Calculated properties

According to MACE-MPA-0 (machine-learned potential), rhombohedral Mg$_6$CuO$_7$ [#166] has a formation enthalpy of -2.50 eV per atom.

At the RPBE+D3 level, hexagonal AlB$_5$N$_6$ [#187] (remark: doubtful: it includes the strain energy of another functional's geometry) shows a formation enthalpy of -0.62 eV per atom.